Computed values

With r2SCAN0, we obtain for CaMgSn2O6 (R3) (remark: doubtful: it includes the strain energy of another functional's geometry) a ΔE_mix vs. R-3 CaSnO3 and R-3 MgSnO3 of 16.90 meV/atom.